Task: estimate the optB88-vdW//rev-vdW-DF2 result for the (310) surface plane of CoSi (space group P2$_{1}$3) (outer planes as cut: Si/Co/Co/Si at depths of 0.0/0.1/0.2/0.3 Å) (remark: not checked against measurements).
Answer: surface energy σ 2.06 J m⁻²

Q: What does DD-RSH-CAM give for Ag on Si's site in β-Si3N4 (space group P63/m)?
A: The highest stable defect charge state is 1 e and the q$_{min}$ (lowest stable charge state) is -3 e.

Q: What does rev-vdW-DF2 give for the band of the Si-H stretch of SiH bonded to three Si (2 modes per cell) at the reacting site before the step SiH3* → SiH* + H2(g) (at two bonded surface atoms (Si-SiH3 and Si-H)) on otherwise H-covered Si(110) (1.3 nm² cell)?
A: The average bond length for the stretching mode is 1.506 angstrom.

Q: What does RPBE ΔSCF on r²SCAN+rVV10 geometries give for an I atom (bonded to Hf; one of 4 alike) of gaseous hafnium tetraiodide (HfI4) (single molecule in vacuum) (remark: its lab check passed, but lacked some of these elements)?
A: The I 3d5/2 BE (vs. E$_{vac}$, one-point calibration to experiment) is 626.22 eV and the ΔBE(I 3d5/2) vs. I bonded to H in HI(g) is -1.34 eV.

Q: What does LAK + Boltzmann transport with a constant relaxation time give for CuHf$_{2}$Si$_{4}$ (space group Cmcm) (r2SCAN-optimized geometry with lattice parameters c < a < b) (remark: the same calculation in r2SCAN missed its lab check on Hall coefficients for a constant mean free path; a component's sign depends on the scattering that is assumed; so anisotropic that a polycrystal's value can lie far from the mean)?
A: The ordinary R$_{H}$ at 295 K (H ∥ a, low-field limit, negative if electron-like) is 8.12 ×10⁻¹⁰ m³/C, the low-field ordinary Hall constant at 295 K for a field applied along the b direction (positive if hole-like) is -1.12 ×10⁻¹⁰ m³/C, the normal Hall coefficient at 295 K in a weak magnetic field parallel to c (negative for n-type conduction) is 8.54 ×10⁻¹⁰ m³/C and the directionally averaged low-field Hall coefficient R$_{0}$ at T = 295 K is 5.18 ×10⁻¹⁰ m³/C.

Q: What does transition-state theory on RPBE with r²SCAN+rVV10's prefactor give for one Ru adatom on strained W(110) (ε$_{xx}$ = ε$_{yy}$ = +3%) (remark: not checked against measurements)?
A: The per-path rate constant for hopping in the lowest-barrier direction at 25 °C is 0.057 s⁻¹, the per-path rate constant for hopping in the lowest-barrier direction at 100 °C is 28 s⁻¹, the per-path rate constant for hopping in the lowest-barrier direction at 250 °C is 34000 s⁻¹ and the per-path rate constant for hopping in the lowest-barrier direction at 400 °C is 1.7e+06 s⁻¹.

Task: estimate the r2SCAN result for the B-O pair (B$_{C}$–O$_{i}$) in 4H-SiC (4H phase, q = -1, C lattice site with 4 C–Si distances of 1.89 Å) (remark: such values missed their lab check).
Answer: C 1s core-electron binding energy shift ΔCEBE referenced to defect-free bulk (initial-state model, mean of 2 atoms at a distance of 2.8 Å from the defect centre) -0.51 eV, initial-state C 1s BE shift vs. pristine bulk (one atom, 3.0 Å from defect center) -0.90 eV, initial-state C 1s ΔBE referenced to the defect-free host (1 atom, distance to defect center 3.1 Å, algebraic minimum over 2 nonequivalent sites at that distance) -0.36 eV, mean C 1s BE shift vs. defect-free bulk in the initial-state approximation (2 atoms 3.1 Å from the defect centre, higher-valued of 2 groups at this distance) -0.27 eV, C 1s core-electron binding energy shift ΔCEBE referenced to defect-free bulk (initial-state model, mean of 2 atoms at a distance of 3.4 Å from the defect centre) -0.69 eV and initial-state C 1s BE shift vs. pristine bulk (one atom, 3.5 Å from defect center) -0.41 eV

Task: estimate the B2GP-PLYP-D3(BJ)//ωB97X-D3(BJ) result for the gas-phase dissociative ionization e⁻ + Mo(PhEt) → Mo⁺ + PhEt + 2 e⁻ (PhEt: ethylbenzene) (remark: not checked against measurements).
Answer: thermodynamic energy threshold E$_{thr}$ at 0 K 8.60 eV

Task: estimate the rev-vdW-DF2 result for the band of the bend of OH bonded to Si (mixed with the Si-O stretch of OH bonded to Si; motion of the slab's own bonds; the lower in wavenumber of 2 such; one mode per cell) at the reacting site before the step O-H* + SiMe3Cl → O-SiMe2Cl* + CH4 on amorphous SiO$_{2}$ surface carrying 4.1 × 10¹⁴ OH/cm² (A$_{cell}$ = 1.5 nm²) (remark: not checked against measurements; one small patch, and a learned potential made the glass; less sure, as it couples to atoms that were held).
Answer: integrated IR absorption intensity per cell, polarised along the surface normal 20 km/mol

Task: estimate the r2SCAN result for N at a vacancy trap on the Al sublattice of AlRh (space group Pm-3m) (N coordinated by 4 Al and 1 Rh, one Rh displaced from its lattice site onto the Al sublattice).
Answer: N LVM energy (lowest of 3 modes, fixed host) 61 meV, second-lowest of the three local vibrational mode energies of N (host atoms fixed) 65 meV and highest N vibrational frequency ħω in the rigid-lattice approximation 70 meV

Q: What does PBEsol give for randomly placed P atoms on Al sites in Al (space group Fm-3m) (12.0 per 100 lattice sites)?
A: The typical P–P nearest-neighbor distance is 3.31 angstrom, the typical interatomic distance from phosphorus to the closest aluminum atom is 2.51 angstrom and the typical Al–Al nearest-neighbor distance is 2.77 angstrom.

Task: estimate the HISS result for an O vacancy near the interface of amorphous HfO2 on amorphous InGa3Zn2O8 (4.1 Å into the amorphous InGa3Zn2O8 from interface 1, at a site bonded to 1 Ga + 2 In) (remark: one site in one model; the glass itself may hold the carrier; a nearby site is lower; a lower structure may be missing; the same calculation in HSE06 missed its lab check).
Answer: (+2/0) charge transition level above the VBM of amorphous InGa$_{3}$Zn$_{2}$O$_{8}$ 3.64 eV

Task: estimate the r²SCAN on r²SCAN+rVV10 geometries result for a C atom (bonded to 3 H and C) of intact adsorbed EtOH on clean Cu(100) surface (surface coverage 0.99 nm⁻²) (remark: the hole is probably overscreened in this small cell).
Answer: Bader charge on C in the core-hole state, including the charge of the hole -1.14 e and change in adsorbate Bader electron population from the ground state to the core-hole state (overestimates electron transfer) 0.30

Task: estimate the r²SCAN ΔSCF result for a Zn atom (with a share of the trapped electrons; neighbours O at 1.94, 2.07 and 2.08 Å; nearest metal In at 2.78 Å; 2.22 Å from the defect) at an O vacancy holding one H (charge -1; as H on metal; the missing O was bonded to 2 In and 2 Zn; nearest metals In at 2.1 Å, Zn at 2.2 Å, Zn at 2.3 Å, In at 2.4 Å and In at 2.8 Å) in amorphous In-Ga-Zn oxide (In:Ga:Zn = 4:2:3) (remark: not checked against measurements; a learned potential made the glass; it may ionize in a larger cell; metals trap two of the electrons, and in HSE06 such forms are almost never as stable as charge +1; without the cell's charged background, about 0.2 eV higher per unit of positive charge).
Answer: ΔE$_{B}$(Zn 2p) with respect to the pristine-film Zn average -0.31 eV

Q: What does CCSD(T)//ωB97X-D3(BJ) give for gaseous CdMe2 (name: dimethylcadmium) (remark: not checked against measurements)?
A: The IP_ad is 8.59 eV.

Q: What does LDA give for Mg-Mo co-doped wurtzite AlN with 12.5% Mg and 4.17% Mo on the cation sites (zero pressure, single Al$_{40}$Mg$_{6}$Mo$_{2}$N$_{48}$ SQS realization, uniform (no nucleation or domain walls) switching through the layered hexagonal structure) (remark: the same calculation in r2SCAN+rVV10 missed its lab check; real films switch at far lower fields)?
A: The intrinsic coercive field from the maximum slope of the switching path, forward is 16.5 MV/cm and the backward intrinsic coercive field (maximum-slope estimate from the switching path) is 17.1 MV/cm.

Task: estimate the ωB97M(2)//PBE0-D3(BJ) result for the gas-phase reaction Hf(NMe2)4(CO) → Hf(NMe2)4 + CO (remark: not checked against measurements).
Answer: enthalpy of bond dissociation at 298 K 12.2 kJ/mol

Q: What does LDA on r²SCAN+rVV10 geometries give for the 180° domain wall on (010) in polar orthorhombic (Pca21) Hf$_{0.250}$Zr$_{0.750}$O$_{2}$ (tetragonal mode unchanged in sign across the wall, no offset between polar layers, one random occupation of a 216-site cell) (remark: not checked against measurements)?
A: The domain wall formation energy per unit area is 373 mJ/m² and the mean barrier for the wall to move one step, held flat (with oxygen staying in its cation tetrahedron) is 19 mJ/m².

Q: What does transition-state theory on r²SCAN+rVV10 give for the reaction BuSH → SBu* + H* (by S-H scission, on the surface's metal atoms; BuSH = butanethiol) on Mo(110) surface covered by half a monolayer of oxygen on triply coordinated sites in a (2×1) pattern (1.12 nm² supercell, gas pressure 10 Pa) (remark: this method missed its lab check on sticking probabilities; with estimated vibrations)?
A: The Arrhenius E$_{a}$ of the reaction from the adsorbed state at 250 °C is 0.27 eV, the log10 of the first-order pre-exponential factor for reaction of the adsorbed species in s⁻¹ at 250 °C is 12.7, the log10[k(250 °C)/s⁻¹] for the adsorbed precursor state reacting is 10.1, the log10 of the reverse rate constant in s⁻¹ at 250 °C is -0.1 and the log10 of the probability of reaction per gas-surface collision at 250 °C is 0.0.

Task: estimate the LAK on r²SCAN geometries result for an O atom (bonded to 1 In and 3 Zn; 3.35 Å from the defect) at an O vacancy holding one H (charge -1; as H on metal; the missing O was bonded to 1 In, 2 Ga and 1 Zn; nearest metals Ga at 1.3 Å, In at 1.7 Å, Zn at 2.7 Å, Ga at 3.1 Å and Zn at 3.3 Å) in amorphous indium gallium zinc oxide with an atomic ratio of In:Ga:Zn = 2:1:3 (remark: such values missed their lab check; a learned potential made the glass; metals trap two of the electrons, and in HSE06 such forms are almost never as stable as charge +1).
Answer: ¹⁷O quadrupolar coupling constant C_Q -3.13 MHz

Q: What does r²SCAN ΔSCF on r²SCAN+rVV10 geometries give for a C atom (in C4H10Al; bonded to 3 H and C; C-C 1.53 Å) of reacted AlEt3 (split into C4H10Al (on O) and C2H5 (on Ga)) on clean surface of InGaZnO$_{4}$ in the amorphous phase (surface coverage 0.86 nm⁻²) (remark: its lab check passed, but had no case like this; one small patch, and a learned potential made the glass; other products may be lower)?
A: The C 1s core ionization energy (relative to the vacuum level of the surface with no adsorbate, calibrated using one experimental peak) is 289.64 eV.

Task: estimate the LAK on r²SCAN geometries result for an In atom (bonded to 5 O at 2.01 to 2.15 Å) in amorphous In-Ga-Zn oxide (In:Ga:Zn = 3:1:2) (defect-free, quenched sample 1) (remark: such values missed their lab check, which had only other elements; a learned potential made the glass).
Answer: ¹¹⁵In quadrupole coupling C_Q (eQV_zz/h) 130 MHz

Task: estimate the r²SCAN + harmonic transition-state theory result for a C dangling bond (backed by three Si) near the interface of SiO2 on the polar faces of 4H-SiC (0.8 Å into the 4H-SiC from interface 2, the C face, (000-1), of 4H-SiC against SiO2, total charge 0, reaction: C• + HF → C-F + H) (remark: one path at one site in one model; only H's modes are counted; no tunnelling; not checked against measurements).
Answer: forward H/D kinetic isotope effect at 125 °C 6.1, forward H/D kinetic isotope effect at 400 °C 2.8, reverse-rate isotope ratio, H over D, at T = 125 °C 1.3 and reverse-rate isotope ratio, H over D, at T = 400 °C 1.4

Task: estimate the B2GP-PLYP-D3(BJ)//ωB97X-D3(BJ) result for the gas-phase dissociative electron attachment e⁻ + SF3Br → SF3⁻ + Br (remark: not checked against measurements).
Answer: thermodynamic energy threshold E$_{thr}$ at 0 K -1.24 eV

Task: estimate the r²SCAN+rVV10 result for an isolated slab with 6 metal-atom layers built from bulk P21/c Hf$_{0.5}$Zr$_{0.5}$O$_{2}$ in the (100) orientation (alternating Hf/Zr layers, 1 × (3 O → 2 N) substitution per face per 27 Å² cell) (remark: not checked against measurements).
Answer: average bond length in cation layer 1 from the surface (averaged over both surfaces) 2.048 angstrom, average bond length in cation layer 2 from the surface (averaged over both surfaces) 2.151 angstrom and average bond length in cation layer 3 from the surface (averaged over both surfaces) 2.135 angstrom

Task: estimate the rev-vdW-DF2 result for osmium atom replacing molybdenum in a free-standing 2H-MoTe$_{2}$ monolayer (remark: not checked against measurements).
Answer: formation energy of the neutral defect relative to bulk hcp Os and bulk bcc Mo 1.87 eV

Q: What does PBEsol on r²SCAN+rVV10 geometries give for a substrate-free HfO$_{2}$ film with a thickness of 2 cation layers, cut parallel to the (111) plane of the polar Pca21 crystal (polar axis along c, 4 H$_{2}$O adsorbed on each surface per 45 Å² cell) (remark: the same calculation in r2SCAN+rVV10 missed its lab check; includes the effect of the field from its faces' net charge)?
A: The average adsorption energy E$_{ads}$ per H$_{2}$O molecule, referenced to the clean slab (negative if favourable) is -1.154 eV.

Task: estimate the r²SCAN + a Boltzmann size-effect model result for Li2AgAl (space group F-43m) ((110) top surface, current in that plane and perpendicular to [1-10], single crystal with fully diffuse surfaces) (remark: not checked against measurements; its bulk resistivity comes from a calculation that missed its lab check).
Answer: ρ(295 K) of a square wire, w = h = 5 nm 23.7 μΩ·cm, ρ(295 K) of a square wire, w = h = 10 nm 15.2 μΩ·cm and ρ(295 K) of a square wire, w = h = 20 nm 10.8 μΩ·cm

Q: What does HSE06 + Boltzmann transport with a constant mean free path give for CuZrSi$_{2}$ (space group P4/nmm) (structure optimized with r2SCAN) (remark: the same calculation in r2SCAN missed its lab check)?
A: The ordinary R$_{H}$ at 295 K (H ∥ a, low-field limit, negative if electron-like) is 6.64 ×10⁻¹⁰ m³/C, the normal Hall coefficient at 295 K in a weak magnetic field parallel to c (negative for n-type conduction) is 1.89 ×10⁻¹⁰ m³/C and the directionally averaged low-field Hall coefficient R$_{0}$ at T = 295 K is 5.06 ×10⁻¹⁰ m³/C.

Task: estimate the rev-vdW-DF2 result for SiI$_{2}$(ads) → SiI(ads) + I(ads) on Si-terminated IrSi(011) (axes b < a < c) (remark: this method missed its lab check).
Answer: barrier height from the adsorbed reactant to the transition state 0.25 eV and apparent activation barrier, referenced to the gas-phase reactant -3.10 eV

Task: estimate the B3LYP-D4/C-PCM result for aqueous Hf–N bond scission via acid hydrolysis with H$_{3}$O⁺ in a Hf(OH)$_{3}$-NHHf(OH)$_{3}$ cluster representing the oxidized surface of hafnium nitride (3 more waters included explicitly, 1 mol dm⁻³ etchant, proceeds by hydrolysis) (remark: this method missed its lab check; rough, as its top isn't a saddle; the metal has fewer neighbors than in many solids, so may react far more easily than its film; the metal may hold too few waters; ωB97M-V's barriers on metals are below measured ones; forms with a further bridge, which can be much lower, were left out).
Answer: free-energy increase ΔG at 25 °C between the two states identified by ωB97M-V as setting the barrier 42.4 kJ/mol

Task: estimate the ωB97M-V//ωB97X-D3(BJ) result for gaseous Ru(allyl)I(CO) (name: (allyl)(carbonyl)iodoruthenium) (remark: not checked against measurements).
Answer: vertical ionization energy 8.34 eV, IP_ad 7.99 eV and adiabatic electron affinity (AEA) 2.00 eV